First-principles data

InPd₃Sn₂ [P6̄m2, no. 187] by BLYP (remark: doubtful: it includes the strain energy of another functional's geometry) => energy relative to the P6/mmm order with 60% unlike pairs 40.08 meV/atom